Simulation summary

An O atom (of a hydroxyl; neighbours Ga at 1.90 Å (which has 4 O), In at 2.29 Å (5 O); H at 0.985 Å; 0.98 Å from the defect) at interstitial H (charge +1; as a hydroxyl; nearest metals Ga at 2.4 Å, Zn at 2.5 Å, In at 2.7 Å, Ga at 2.8 Å and In at 3.1 Å) in non-crystalline InGaZnO4 was studied in LAK on r²SCAN geometries (remark: such values missed their lab check; a learned potential made the glass), where its NQCC C_Q for ¹⁷O equals 5.85 MHz and its quadrupole asymmetry parameter η equals 0.64.